We ran hybrid DFT (HSE06) on wurtzite AlN with Zn on 8.33% of the cation sites and Si on 8.33% of the cation sites (stress-free, one quasi-random Al40Zn4Si4N48 cell) (remark: this method missed its lab check) and found that its computed band gap (counting any defect levels) is 4.69 eV.

When the reaction CCCC* → 2 C2* on Al-terminated θ-CuAl2(001) is calculated with optB88-vdW//rev-vdW-DF2 (remark: not checked against measurements), the ΔE_rxn (species adsorbed separately) is -0.06 eV.

We ran RPBE//rev-vdW-DF2 on the decomposition of adsorbed MoBr to Mo and Br adatoms on Si-terminated tetragonal-phase MoSi2(112) already carrying 12.1 O adatoms per square nanometer (1.24 nm² surface supercell) (remark: the layer has a lower arrangement that the search missed; the surface itself rearranges; the layer rearranges into a higher form than its reference, and a lower one may exist; may include a further rebuilding of the surface) and found that its ΔETS relative to the clean surface (gas-phase reference for both) is 0.98 eV.

We ran DFT (r2SCAN) on substitutional Si solute on the Re site at the (0001) deformation fault (I2) in hexagonal Re (P6_3/mmc) (remark: not checked against measurements; the reference site may not be converged) and found that its segregation energy at the site closest to the fault plane (negative = bound) is 0.327 eV and its E_seg at the most stable site near the fault, negative for binding is 0.022 eV.

When the reaction MoCl5 → MoCl4* + Cl* at a full inhibitor layer of 1,3-dimethylimidazol-2-ylidene (bound by IMe → C5H7N2* + ½ H2; 3.4 per nm²) on bare W(110) (1.48 nm² cell) is calculated with r2SCAN+rVV10 (remark: an unconfirmed saddle; the inhibitors move aside, over an unknown barrier), the Bader partial charge on the reacting Mo atom in the transition-state structure is 0.96 e and the Bader partial charge on the reacting Cl atom in the transition-state structure is -0.67 e.

We ran r2SCAN-D4/SMD//B3LYP-D4 with no outer waters on the conversion of [MoO2F2(H2O)2] to [MoOF3(OH)(H2O)] in water with uptake of HF and release of H2O (remark: not checked against measurements, and ωB97M-V/SMD's mean absolute error on binding constants is 8.1 log units) and found that its log K value for the reaction at 25 °C is -0.9.

When the surface reaction CH3CH2CH_ads → CH3CH2C_ads + H_ads on single-crystal Ir(111) is calculated with optB88-vdW//rev-vdW-DF2 (remark: not checked against measurements), the ΔE_rxn (species adsorbed separately) is -0.89 eV.

We ran rev-vdW-DF2 on bond cleavage in adsorbed AlH(N(CH3)3) yielding the adsorbates AlH and N(CH3)3 on aluminum-terminated Al3Ti(110) and found that its transition-state Al–N bond length for the bond being broken is 3.10 Å, its rigid-slab imaginary frequency at the first-order saddle point, given as a positive number is 33 cm⁻¹, its net Bader charge on the adsorbate in the activated complex is -0.12 e and its ZPE(TS) − ZPE(reactant state) is -0.05 eV.